{"compound": "YAl₂Ge₂", "space_group": "P3̄m1, No. 164", "method": "GGA-PBE", "density ρ [g cm⁻³]": 4.54, "formation energy with respect to competing phases [meV per atom]": -19, "cohesive energy (E_coh) [eV/atom]": 4.13, "density of states at the Fermi energy [per eV per atom]": 0.31}
{"compound": "Nd14Ti15O39S12", "space_group": "C2", "method": "r2SCAN meta-GGA", "remark": "without LO-TO splitting", "highest optical phonon frequency at Γ [cm-1]": 1002}
{"compound": "K₂PdPb", "space_group": "Fm3̄m, No. 225", "method": "r2SCAN meta-GGA", "density ρ [g cm⁻³]": 5.12, "formation energy with respect to competing phases [meV per atom]": 505, "density of states at the Fermi energy [per eV per atom]": 1.07}
{"compound": "K6MnSe4", "space_group": "P63mc", "method": "r2SCAN+rVV10", "largest atom-resolved magnetic moment [Bohr magnetons]": 4.29, "volume magnetization μ0M [T]": 0.00, "FM stabilisation energy against the most favourable competing order [meV per magnetic atom]": -2}
{"compound": "SrTl", "space_group": "Pm3̄m, No. 221", "system": "wavelength: 633, thickness: 10", "method": "r2SCAN meta-GGA", "red–green coordinate a*": 11, "b*": 2, "chroma C*": 11, "solar absorptance αs (flat surface) [%]": 31, "VLT of a 10 nm film [%]": 44, "width of the photon-energy range with indefinite permittivity [eV]": 0.00}
{"compound": "Cs₂MgI₂Cl₂", "space_group": "I4/mmm, No. 139", "method": "G₀W₀@r2SCAN", "theoretical target G0W0 bandgap for the scissors-shifted spectrum [eV]": 6.14, "theoretical Eg^QP (G₀W₀) [eV]": 6.14}
{"compound": "Ag2ZnTiS4", "space_group": "I-4", "method": "r2SCAN+rVV10", "remark": "without LO-TO splitting", "highest optical phonon frequency at Γ [cm-1]": 410}
{"compound": "BaLuTe₂", "space_group": "R3̄m, No. 166", "method": "r2SCAN meta-GGA", "formation energy with respect to competing phases [meV per atom]": 54, "density of states at the Fermi energy [per eV per atom]": 0.44}
{"compound": "Lu₂SiBr₂", "space_group": "P3̄m1, No. 164", "method": "HSE06+D3", "total magnetic moment per atom [μB per atom]": 0.00}
{"compound": "β-diniobium carbide", "method": "r2SCAN, for the best-conducting or the mean polarisation", "remark": "above a zero of ε1 at 1.21 eV that is too damped to count", "lowest plasmon energy ħω_p (highest-conductivity or averaged polarization) [eV]": 21.80}
{"compound": "NaLiZnSe2", "space_group": "I-4m2", "method": "r2SCAN meta-GGA", "average volume per atom [Å³/atom]": 21.4}
{"compound": "GaRh₃O₆", "space_group": "R3, No. 146", "method": "r2SCAN meta-GGA", "density ρ [g cm⁻³]": 7.59, "formation energy with respect to competing phases [meV per atom]": 27, "cohesive energy (E_coh) [eV/atom]": 4.79}
{"compound": "Mg₂RhPdSb₂", "space_group": "P4̄m2, No. 115", "method": "r2SCAN meta-GGA", "total magnetic moment per atom [μB per atom]": 0.00}
{"compound": "CdSnTeO₆", "space_group": "P312, No. 149", "method": "a calculation of effective masses (r2SCAN on HSE06's structure, without spin-orbit coupling)", "hole effective mass in the heaviest direction [mₑ]": 2.42, "VB1–VB2 splitting at the VBM [eV]": 0.11, "minimum VB1–VB2 splitting over states near the VBM [eV]": 0.00}
{"compound": "proustite (silver thioarsenite)", "method": "r2SCAN meta-GGA", "density ρ [g cm⁻³]": 5.41, "formation energy with respect to competing phases [meV per atom]": -6, "cohesive energy (E_coh) [eV/atom]": 3.07, "experiment": "density 5.57 g/cm³ (proustite, pure)"}
{"compound": "strontium fluoride", "space_group": "P6̄2m, No. 189", "method": "HSE06 hybrid DFT", "theoretical band gap [eV]": 9.04}
{"compound": "KNa₂Ag₂Cl₅", "space_group": "I4/mmm, No. 139", "method": "GGA-PBEsol", "density ρ [g cm⁻³]": 3.52}
{"compound": "RuPd₃Al₄", "space_group": "Im3̄m, No. 229", "method": "a learned potential, at 300 K with vibrations, on a structure that the potential relaxed and DFT didn't", "volume at room temperature from a machine-learned potential including vibrational effects [Å³/atom]": 13.85}
{"compound": "molybdenum mononitride", "space_group": "P6₃/mmc, No. 194", "method": "r2SCAN meta-GGA", "density ρ [g cm⁻³]": 9.14, "cohesive energy (E_coh) [eV/atom]": 5.71, "density of states at the Fermi energy [per eV per atom]": 0.34, "experiment": "MoN (hexagonal): density 9.18 g/cm³ (theoretical (full) density)"}
{"compound": "WO(SeO3)2", "space_group": "P1", "method": "r2SCAN+rVV10", "static dielectric constant ε0": 27.4}
{"compound": "Cu₂P", "space_group": "Fm3̄m, No. 225", "method": "PBEsol, at 300 K with vibrations", "mean atomic volume at room temperature from the PBEsol functional with lattice vibrations [Å³/atom]": 13.41}
{"compound": "LuScSe₃", "space_group": "R3̄, No. 148", "system": "gap: own, wavelength: 589, thickness: 500", "method": "r2SCAN meta-GGA", "theoretical absorption onset relative to the band gap [eV]": 0.20, "theoretical Kane energy at the minimum direct band gap [eV]": 1.21, "polarization-dependent absorption edge shift [eV]": 0.22, "α at λ = 589 nm [per μm]": 23.91, "theoretical maximum solar cell efficiency for a film 500 nm thick [%]": 25.7, "refractive index at 589 nm": 3.80}
{"compound": "Mg₃AuGa₂Al₃", "space_group": "P6̄2m, No. 189", "method": "r2SCAN meta-GGA", "width of the photon-energy range with indefinite permittivity [eV]": 0.00, "chroma C*": 3, "L* value": 85, "red–green coordinate a*": 3, "b*": 0.00, "minimum ħω_p over polarizations [eV]": 5.77}
{"compound": "Ba₃Au₂", "space_group": "P4/mbm, No. 127", "method": "GGA-PBEsol", "logarithmic average phonon frequency ω_log [meV]": 5.9, "λep⟨(ħω)²⟩ [meV²]": 12}
{"compound": "Ba₄Pd₃P₅", "space_group": "R3, No. 146", "method": "r2SCAN meta-GGA", "total magnetic moment per atom [μB per atom]": 0.00}
{"compound": "LiMg6Ga", "space_group": "Amm2", "method": "anisotropic Eliashberg theory in PBEsol", "superconducting transition temperature from anisotropic Eliashberg theory [K]": 0.0}
{"compound": "Na₂ZnGeS₄", "space_group": "Pc, No. 7", "method": "r2SCAN meta-GGA", "static dielectric constant ε0": 7.5}
{"compound": "YIr₅", "space_group": "P6/mmm, No. 191", "method": "r2SCAN meta-GGA", "highest Γ-point phonon frequency without LO–TO splitting [cm-1]": 213, "frequency of the lowest-lying optical mode [cm-1]": -49}
{"compound": "KCdAs", "space_group": "P4/nmm, No. 129", "method": "r2SCAN meta-GGA", "average volume per atom [Å³/atom]": 27.6}
{"compound": "AgFeSe2", "space_group": "Pna21", "method": "r2SCAN meta-GGA", "electron band mass [mₑ]": 4.19}
{"compound": "ThNi₂Si₂", "space_group": "I4/mmm, No. 139", "method": "r2SCAN, for the best-conducting or the mean polarisation", "remark": "above a zero of ε1 at 1.60 eV that is too damped to count", "lowest plasmon energy ħω_p (highest-conductivity or averaged polarization) [eV]": 16.43}
{"compound": "Lu₂RuZn", "space_group": "P4/mmm, No. 123", "method": "anisotropic Eliashberg theory in r2SCAN", "superconducting transition temperature from anisotropic Eliashberg theory with the r2SCAN functional [K]": 0.4}